Simulation summary

LaBiFe$_2$O$_6$ (R3), alternating spin-up and spin-down (0001) planes | r2SCAN | volume per atom 12 Å3/atom
ordered Hf$_{0.5}$Zr$_{0.5}$S$_2$ (Pmmn) | PBE | volume per atom 21 Å3/atom
NiRu (R$\bar{3}$m) | PBE | volume per atom 13 Å3/atom
RbPb$_2$I$_5$ (I4/mcm) | PET-MAD-S 1.6 (machine-learned potential) | volume per atom 41 Å3/atom